formula  system  functional  remark  Bader charge of the attacked C [e]  Bader charge of the double bond's other C [e]
a-C:H (36 at.% H, C96H54)  reaction C=C + HCl → C(Cl)-CH of one molecule with one C=C bond, at one 1.34 Å bond picked for a low transition state, with the attacked C bonded to 3 C, and the double bond's other C to 1 H and 2 C at angles of 119° and 126° to the bond, before the molecule comes  r2SCAN+rVV10  the glass is a bond-switching model  0.14  -0.26